Calculated properties

low-density amorphous InGaZnO4 (5.24 g/cm³), O atom (bonded to 1 In and 2 Ga; 2.73 Å from the defect) at interstitial H (charge -1; as a hydroxyl; nearest metals Zn at 2.4 Å, In at 2.6 Å, In at 3.0 Å, Ga at 3.2 Å and Ga at 3.2 Å); DFT-r2SCAN (remark: such values missed their lab check; a learned potential made the glass; metals trap two of the electrons, and in HSE06 such forms are almost never as stable as charge +1; includes a lasting rearrangement of the glass); oxygen-17 quadrupolar coupling C_Q: 3.75 MHz; EFG asymmetry parameter η: 0.50
amorphous In-Ga-Zn oxide (In:Ga:Zn = 1:2:1), O atom (bonded to 1 In and 2 Ga; 3.63 Å from the defect) at interstitial H (charge +1; as a hydroxyl; nearest metals Ga at 2.3 Å, Zn at 2.4 Å, Ga at 2.5 Å, Zn at 2.7 Å and Ga at 2.9 Å); LAK on r2SCAN geometries (remark: such values missed their lab check; a learned potential made the glass); oxygen-17 quadrupolar coupling C_Q: 6.36 MHz
In-Ga-Zn oxide (amorphous, 4:2:3 metal atomic ratio), O atom (bonded to 2 In, 1 Ga and 1 Zn at 1.94 to 2.20 Å), quenched structure 3, no defects; LAK on r2SCAN geometries (remark: such values missed their lab check; a learned potential made the glass); oxygen-17 quadrupolar coupling C_Q: -3.23 MHz
amorphous oxide of In and Zn in the atomic ratio 1:3, O atom (bonded to 3 Zn; 3.41 Å from the defect) at an O vacancy (charge 0; the missing O was bonded to 1 In and 3 Zn; nearest metals Zn at 1.7 Å, In at 1.9 Å, Zn at 1.9 Å, Zn at 2.2 Å and Zn at 3.0 Å); LAK on r2SCAN geometries (remark: such values missed their lab check; a learned potential made the glass; it may ionize in a larger cell); oxygen-17 quadrupolar coupling C_Q: 4.00 MHz
amorphous In-Ga-Zn oxide (In:Ga:Zn = 2:2:1), O atom (bonded to 1 In and 2 Ga at 1.85 to 2.05 Å), defect-free, quenched sample 4; r2SCAN with semicore states (remark: such values missed their lab check; a learned potential made the glass); oxygen-17 quadrupolar coupling C_Q: 6.94 MHz
In-Ga-Zn oxide (amorphous, 3:1:2 metal atomic ratio), O atom (bonded to 1 In, 1 Ga and 1 Zn at 1.87 to 2.13 Å), quenched structure 5, no defects; LAK on r2SCAN geometries (remark: such values missed their lab check; a learned potential made the glass); oxygen-17 quadrupolar coupling C_Q: 3.24 MHz
In-Ga-Zn oxide (amorphous, 1:3:2 metal atomic ratio), O atom (bonded to 1 In, 1 Ga and 2 Zn at 1.84 to 2.19 Å), quenched structure 2, no defects; LAK on r2SCAN geometries (remark: such values missed their lab check; a learned potential made the glass); oxygen-17 quadrupolar coupling C_Q: -2.68 MHz
amorphous In-Ga-Zn oxide (In:Ga:Zn = 2:1:1), O atom (bonded to 4 In at 2.11 to 2.32 Å), defect-free, quenched sample 4; DFT-r2SCAN (remark: such values missed their lab check; a learned potential made the glass); oxygen-17 quadrupolar coupling C_Q: 3.95 MHz; EFG asymmetry parameter η: 0.28
amorphous Ga2O3, O atom (bonded to 3 Ga; 2.69 Å from the defect) at an O vacancy holding two H (charge +2; as one H on metal and a hydroxyl; the missing O was bonded to 3 Ga; nearest metals Ga at 1.8 Å, Ga at 1.9 Å, Ga at 2.2 Å, Ga at 2.8 Å and Ga at 2.9 Å); DFT-r2SCAN (remark: such values missed their lab check; a learned potential made the glass); oxygen-17 quadrupolar coupling C_Q: 5.63 MHz; EFG asymmetry parameter η: 0.20
In-Ga-Zn oxide (amorphous, 2:1:3 metal atomic ratio), O atom (neighbours Zn at 1.86 Å (which has 3 O), In at 2.15 Å (6 O), In at 2.17 Å (6 O), In at 2.31 Å (5 O); 2.54 Å from the defect) at an O vacancy (charge 0; the missing O was bonded to 2 In, 1 Ga and 1 Zn; nearest metals Ga at 1.7 Å, In at 2.1 Å, In at 2.4 Å, Zn at 2.7 Å and Zn at 2.9 Å); HSE06 on r2SCAN geometries (remark: such values missed their lab check; a learned potential made the glass; it may ionize in a larger cell); oxygen-17 quadrupolar coupling C_Q: 2.45 MHz; EFG asymmetry parameter η: 0.61